[DFT-PBEsol] Cu8Sn(001) surface (I4/mmm, no. 139), film thickness 3.7 Å: density of states within about 0.2 eV of the Fermi level = 0.363 states/eV per atom
[DFT-HSE06] BaIrGe (P213), (001) surface, 10.1 Å film (remark: doubtful: it includes the strain energy of another functional's geometry): surface energy = 0.75 J/m2
[PET-OMAD-S (machine-learned potential)] Sr2Mg4InGa3 (P-4m2), neutral In-on-Ga antisite (4-fold site), 30-atom cell, from the pure elements: defect formation energy = -0.14 eV
[GAM] FeNi6 (R-3), (10-11) surface, 12.3 Å film: net moment = 0.99 μB/atom
[DFT (LDA)] Pd5Te(010) surface (Cmmm, no. 65), film thickness 11.5 Å: density of states within about 0.2 eV of the Fermi level = 0.710 states/eV per atom
[rev-vdW-DF2] A15 Mo3Sn, copper at the molybdenum position, 1 of 24 replaced: density of states within about 0.4 eV of the Fermi level = 0.594 states/eV per atom
[DFT-PBEsol] Al6P5As (C222, no. 21): shear modulus (Hill average) = 44.59 GPa, Young's modulus (Hill average) = 113.7 GPa, Poisson's ratio (Hill average) = 0.275, Vickers hardness (empirical estimate) = 6.733 GPa
[DFT-HSE06] SrLa3Rh8 (R3m, no. 160), neutral strontium antisite on the lanthanum site (next to 1 La, 12 Rh and 3 Sr), 36-atom simulation cell, with respect to the elemental phases (remark: doubtful: it includes the strain energy of another functional's geometry): defect formation energy = 1.42 eV
[DFT (LDA)] Pb3Sn2SeTe4 (Imm2) (remark: doubtful: the gap is so narrow that the bands may be inverted): hole mass (harmonic mean over directions) = 0.083 m_e
[DFT-PBEsol] Fe7Ni2, (0001) film, about 7 Å thick ({111} on the underlying cubic axes), with Co for the outermost Fe: work function = 4.41 eV
[DFT-PBEsol] Sc3Ru2Ga (P4/mmm, no. 123): volume = 16.7 Å³/atom
[DFT-HSE06] Mo3Cu4Al4 (Cm, no. 8), neutral aluminum antisite on the molybdenum site (site 3 of 3), supercell of 33 atoms: density of states within about 0.4 eV of the Fermi level = 0.369 states/eV per atom
[PET-OMat-S+D3(BJ) (machine-learned potential)] BiSb3Te6 (Pm, no. 6), 2D slab, 2 layers thick: cleavage energy = 0.39 J/m2
[OFR2] rock-salt thulium monoarsenide: density of states within about 0.2 eV of the Fermi level = 3.205 states/eV per atom, mean Fermi velocity = 1.086 10⁵ m/s, spin polarisation near the Fermi level = -85.86 %, largest spin moment on one atom = 1.576 μB
[GW (G₀W₀@r²SCAN)] Ca2RuH6(111) surface (Fm-3m, no. 225), film thickness 12.3 Å: calculated band gap = 4.09 eV
[DFT-HSE06] MgGa2SnN4 (Pm, no. 6), neutral magnesium antisite on the tin site, supercell of 32 atoms: calculated widest gap near the Fermi level = 1.273 eV, calculated gap between filled and empty levels = 0.000 eV, net spin moment of the cell = 2 μB, largest spin moment on one atom = 0.634 μB